crystal  symmetry  system  method  remark  result
InZr$_{2}$Te$_{4}$ (0 0 1)  P2/m, no. 10  -  RPBE  relaxed again to a volume 8% larger than its try's  RPBE adsorption energy of H 0.93 eV
Zr$_{4}$AlSnC$_{2}$ (0001)  P-6m2, no. 187  slab: large  RPBE  -  RPBE adsorption energy of H -1.30 eV
Y2Co15Ga2  R-3m  (0001) surface, slab: large  RPBE  -  RPBE adsorption energy of H -0.63 eV; RPBE adsorption energy of N -1.50 eV; hydrogen adsorption energy minus nitrogen adsorption energy calculated with the RPBE functional 0.86 eV
Ti$_{4}$CoBi$_{2}$ (1 1 0)  I4/mcm, no. 140  -  RPBE  -  RPBE adsorption energy of H -1.06 eV